Computed values

formula	system	functional	remark	local s spin magnetization inside the PAW sphere [electrons]	n_p↑ − n_p↓ within the atomic PAW sphere [electrons]	d spin density integrated over the atom's PAW sphere [electrons]
underdense amorphous InGaZnO4 of density 4.75 g/cm³	Zn atom (neighbours O at 1.82, 1.88 and 1.91 Å; nearest metal Zn at 3.08 Å; 2.15 Å from the defect) at an O vacancy (charge +1; the missing O was bonded to 1 In and 3 Zn; nearest metals In at 2.1 Å, Zn at 2.1 Å, Zn at 2.4 Å, Zn at 3.0 Å and Zn at 3.1 Å)	LAK on r2SCAN geometries	a learned potential made the glass; it may ionize in a larger cell; this form is never the stable one in HSE06	0.000	0.003	0.010